First-principles data

HSE06+D3(BJ) run on I8BrCl3 in P1, triclinic (remark: doubtful) finished: CBM effective mass = 1.32 m_0
r2SCAN meta-GGA run on MgCd3S2Se2 in R3m, +2% biaxial strain in the (0001) plane, other dimensions held finished: E_strained − E_unstrained = 8.774 meV/atom, mean in-plane stress σ∥ (positive = tensile) = 3.189 GPa
HSE06 hybrid DFT run on ZnHf3 in P4/mmm, tetragonal finished: Debye temperature from elastic constants = 274.9 K
vdW-DF2 run on CdAg2GeSe3Te in Cm, monoclinic finished: GH = 10.58 GPa, VRH Young's modulus = 28.80 GPa, Poisson's ratio from the Hill-averaged bulk and shear moduli = 0.361, longitudinal sound velocity vl (polycrystalline) = 3.111 km s⁻¹, transverse wave speed cT in a polycrystalline solid = 1.450 km s⁻¹, Debye temperature from elastic constants = 153.8 K
r2SCAN meta-GGA run on GeSi5 in I-4m2, tetragonal, -2.4% uniaxial strain parallel to [001] finished: cell volume per atom = 20.3 Å³/atom
HSE06+D3(BJ) run on ScAs3Se6 in R3m, rhombohedral finished: computed electronic band gap = 0.96 eV
r2SCAN meta-GGA run on Mg3CaSe4 in Cm, monoclinic, at 2 GPa finished: cell volume per atom = 25.3 Å³/atom
PET-MAD-S 1.6 (machine-learned potential) run on Ag2ZnSiO4 in Pc, +3% biaxial strain in the (001) plane (remark: without LO-TO splitting) finished: maximum zone-center phonon frequency (no LO-TO splitting) = 896 cm^-1
TM run on HgMg3Te4 in Pm, monoclinic (remark: doubtful: it includes the strain energy of another functional's geometry) finished: formation energy = -0.64 eV per atom
PET-MAD-S 1.6+D3(BJ) (machine-learned potential) run on TiNa2Rb2Te4 in C222, orthorhombic finished: maximum phonon frequency at Γ (simulation cell) = 286.9 cm^-1
MACE-MPA-0 (machine-learned potential) run on TaNb2 in C2/m, monoclinic, +1% uniaxial strain parallel to [100] (remark: without LO-TO splitting) finished: maximum zone-center phonon frequency (no LO-TO splitting) = 180 cm^-1
r2SCAN+SOC run on MoVTi2C4 in R3m, rhombohedral (remark: doubtful: it includes the strain energy of another functional's geometry) finished: formation energy = -0.67 eV per atom